Computed values

Task: estimate the r2SCAN+rVV10 result for Bi₂CrAlO₆ (bismuth chromium aluminum oxide) (space group R3, rhombohedral) (constrained to the Bi₂CrGaO₆ lattice).
Answer: total magnetic moment per atom 0.30 μ_B/atom